Calculated properties

We ran WC on tetragonal CoNi3 (space group #139) and found that its net magnetization is 0.9 Bohr magnetons per atom. When CoNi3 (Fm-3m) is measured, the saturation moment per atom is 0.9 μB (extrapolated to 0 K and infinite field, magnetic induction). We ran GGA-PBEsol on cubic BaSrNb2O6 (space group #225) and found that its density of electronic states g(E) within roughly 0.2 eV on either side of the Fermi level is 0.250 states/eV per atom, its arithmetic mean of the Voigt and Reuss shear moduli is 91.79 GPa, its VRH Young's modulus is 237.0 GPa, its elastic constant C11 is 363.7 GPa, its elastic constant C12 is 101.3 GPa and its elastic constant C44 is 72.02 GPa. When CoP6Te2 (space group P-62m) is calculated with DFT-LDA (remark: doubtful), the DOS at EF is 0.590 states/eV per atom. When orthorhombic HfW (space group #65) is calculated with r²SCAN, the cell volume per atom is 18 A^3/atom. We ran GFN1-xTB (tight binding) on tetragonal InGaPAs (space group #115) and found that its lowest ω_opt(Γ) (< 0 if imaginary) is 31.60 cm-1. When tetragonal ZnSe (space group #129) (-1.5% biaxial strain in the (001) plane) is calculated with GGA-PBE, the theoretical direct gap Eg,dir is 1.641 eV. Experiment gives unstrained ZnSe (sphalerite, F-43m) a band gap of 2.58 eV (at Γ). We ran GGA-PBEsol on tetragonal Ba2HfTe4 (space group #139) (+0.8% biaxial strain in the (001) plane) (remark: doubtful) and found that its density of electronic states g(E) within roughly 0.2 eV on either side of the Fermi level is 0.104 states/eV per atom. We ran PET-OMat-S (machine-learned potential) on tetragonal Nb2Se8I (space group #97) and found that its bulk modulus K is 15 GPa. When hexagonal In2GaAlO6 (space group #187) (-1.5% uniaxial strain along [11-20]) is calculated with DFT-LDA, the elastic strain energy is 1.566 meV/atom and the uniaxial normal stress (compression negative) is -3.138 GPa. We ran PBE+D3(BJ) on Ta3NbS7Se (space group P3m1) (+1.5% biaxial strain in the (0001) plane) and found that its strain perpendicular to the (0001) plane is -0.780 %. When HfSnO4 (space group Pmma) (-4.5% biaxial strain in the (100) plane, other dimensions held) is calculated with r²SCAN+D3(BJ)-ATM, the theoretical direct gap Eg,dir is 4.119 eV. When Na2As2SnS6 (space group P-3) is calculated with SevenNet-0 (machine-learned potential), the cell volume per atom is 24 A^3/atom. We ran vdW-DF-cx on ThP2C (space group R-3m) (remark: doubtful: it includes the strain energy of another functional's geometry) and found that its ΔEf is 0.0 eV/atom. When orthorhombic AlB2N3 (space group #36) (at 8 GPa) is calculated with AM05, the theoretical energy gap is 4.2 eV. When CdI2-type MgBr2 (space group P-3m1) (-0.5% biaxial strain in the (0001) plane) is calculated with PBE+D3(BJ), the unit-cell parameter a is 3.795 Å, the unit-cell parameter c is 6.282 Å, the mass density is 3.902 g/cm³, the avg. NN distance rNN is 2.665 Å, the smallest first-neighbour distance of bromine is 2.665 Å and the longest center-to-vertex distance in the Br coordination polyhedron is 2.665 Å. When unstrained MgBr2 (CdI2 type (C6), P-3m1) is measured, a = 3.83, c = 6.27 Å. When unstrained MgBr2 (P-3m1) is measured, the density is 3.72 g/cm³ (given as specific gravity). We ran PBEsol+D3 on monoclinic InSe and found that its theoretical direct gap Eg,dir is 0.951 eV. Measurements on InSe (hexagonal layered) find a smallest direct gap of 1.4 eV.